Calculated properties

Compound & Space group & Functional & Result & measured \\
\hline
NbTaS$_5$ & No. 107 & DFT (PBE) & crystallographic density D$_x$ 2.987 g/cc; mean nearest-neighbor separation 2.331 Å; a-axis lattice constant 6.498 Å; length of lattice vector c 11.43 Å; ⟨d$_{NN}$⟩ (S site, 2-fold coordination) 2.351 Å & - \\
berlinite (AlPO$_4$) & - & DFT-LDA & crystallographic density D$_x$ 2.697 g/cc; mean nearest-neighbor separation 1.563 Å; a-axis lattice constant 4.892 Å; length of lattice vector c 10.87 Å; ⟨d$_{NN}$⟩ (Al site, 4-fold coordination) 1.736 Å & density = 2.56 g/cm³ (berlinite), a = 4.942, c = 10.97 Å (berlinite (α-quartz type), 298 K, X-ray diffraction) \\